DFT results

Q: What does GGA-PBEsol give for the (100) surface of BaPtGe3 (I4mm) (9.1 Å film)?
A: The surface energy per unit area is 0.86 J/m².

Q: What does GGA-PBEsol give for W2MoCo3 (Pmm2)?
A: The density of states N(E) averaged over approximately EF ± 0.2 eV is 1.129 states/eV per atom, the Voigt–Reuss–Hill shear modulus is 91.98 GPa, the isotropic Young's modulus in the Voigt–Reuss–Hill (VRH) scheme is 249.6 GPa, the isotropic Poisson ratio (VRH) is 0.357, the isotropic aggregate VP is 5.468 km s⁻¹ and the speed of sound (shear waves, polycrystal) is 2.580 km s⁻¹.

Q: What does rVV10 give for v_Sb[0] (site 1 of 2) in Sb3Se4 (R-3m, #166) (49-atom simulation cell, Se-rich chemical potentials)?
A: The energy of formation is -1.23 eV.

Task: estimate the HSE06 result for RhCo2Ni (P3m1, #156).
Answer: density of states N(E) averaged over approximately EF ± 0.2 eV 0.384 states/eV per atom, spin polarization around the Fermi energy -31.59 % and maximum site-projected spin moment 2.163 μ_B

Q: What does r²SCAN give for the (111) face of Ti6Ga2O (Fm-3m, #225) (slab thickness = 18.5 Å)?
A: The avg. NN distance rNN is 2.259 Å, the geometric slab thickness excluding atomic radii is 16.59 Å and the shortest interatomic distance d_min is 2.057 Å.

Task: estimate the r²SCAN result for In_Ga (site 2 of 2) in Ti4AuGa3 (P4/mmm, #123) (1 out of 12).
Answer: substitutional energy 0.85 eV

Q: What does HSE06 give for Sc2RuPd (P4/mmm, #123)?
A: The density of states N(E) averaged over approximately EF ± 0.2 eV is 0.268 states/eV per atom and the average band velocity magnitude at EF is 5.654 10⁵ m/s.

Q: What does SOGGA give for Y2ScCu3 (P4/mmm, #123)?
A: The calculated bandgap is 0.00 eV.

Task: estimate the r²SCAN+D3(BJ) result for a two-dimensional structure of MnCoO4 (C2/m, #12) (layer count 3).
Answer: conduction band minimum below the vacuum level 7.73 eV

Q: What does r²SCAN+D3(BJ) give for v_O[0] (site 1 of 2) in La4Cu3S4O4 (Fmm2, #42) (30-atom supercell)?
A: The density of states N(E) averaged over approximately EF ± 0.4 eV is 0.007 states/eV per atom.

Task: estimate the r²SCAN result for SbAs3Ag4Se8 (R-3m, #166).
Answer: density of states N(E) averaged over approximately EF ± 0.4 eV 0.133 states/eV per atom

Q: What does SOGGA give for Ga_Te[0] in MnGa2S3Te (P1, #1) (35-atom cell, μi = μi(pure element)) (remark: doubtful: it includes the strain energy of another functional's geometry)?
A: The energy of formation is 1.81 eV.

Q: What does r²SCAN give for N substituting for O (3-fold site) in MgNi4O8 (R-3m) (1 in 16) (remark: not the ground state; doubtful: the moment doesn't fit the electron count, so bands are partly filled on this k-mesh)?
A: The total spin magnetic moment of the cell is 4.388 μ_B and the maximum site-projected spin moment is 1.659 μ_B.

Task: estimate the HSE06 result for v_Cu[0] (12-fold site) in Ag2Cu (P-3m1, #164) (36-atom supercell).
Answer: density of states N(E) averaged over approximately EF ± 0.4 eV 0.232 states/eV per atom

Q: What does HSE06 give for Ba2AgCuTe2F2 (P-4m2, #115)?
A: The calculated widest band gap in the vicinity of the Fermi level is 2.387 eV and the calculated gap between the highest occupied and lowest unoccupied levels is 2.387 eV.

Task: estimate the HSE06 result for v_W[0] in W2Ir9Ni (P4/mmm, #123) (48-atom cell, μi = μi(pure element)) (remark: doubtful: it includes the strain energy of another functional's geometry).
Answer: energy of formation 4.24 eV

Task: estimate the GGA-PBEsol result for Ni8Ga2Sb (C2/m, #12).
Answer: Debye temperature ΘD from the average sound velocity 380.5 K

Task: estimate the PET-OMat-S (machine-learned potential) result for Sn_Rh in PuRh3 (Pm-3m, #221) (1 out of 24).
Answer: substitutional energy -0.59 eV

Q: What does GGA-PBEsol give for CaRuRhAs2 (I-4m2, #119)?
A: The density of states N(E) averaged over approximately EF ± 0.2 eV is 0.393 states/eV per atom, the Voigt–Reuss–Hill shear modulus is 47.41 GPa, the isotropic Young's modulus in the Voigt–Reuss–Hill (VRH) scheme is 122.4 GPa, the elastic tensor component C11 is 206.5 GPa, the elastic tensor component C12 is 99.89 GPa and the elastic tensor component C13 is 65.90 GPa.

Q: What does HSE06 give for v_Sn[0] in MgScPd4Sn2 (R-3m, #166) (32-atom supercell)?
A: The density of states N(E) averaged over approximately EF ± 0.4 eV is 0.341 states/eV per atom.

Q: What does r²SCAN give for YNi2Sb2 (P4/nmm, #129)?
A: The mean atomic volume is 19.2 Å³/atom.

Task: estimate the r²SCAN result for the (100) face of KAuBr3 (C2/m, #12) (slab thickness = 16.2 Å).
Answer: calculated bandgap 0.70 eV

Q: What does r²SCAN give for the (101) face of Hf3Ge2 (P4/mbm, #127) (slab thickness = 9.7 Å)?
A: The surface energy per unit area is 2.27 J/m².

Task: estimate the r²SCAN+D3(BJ) result for v_Se[0] (next to 3 Ga) in a sheet of InGa3Se3S (48-atom supercell) (remark: doubtful).
Answer: VBM depth below vacuum 5.74 eV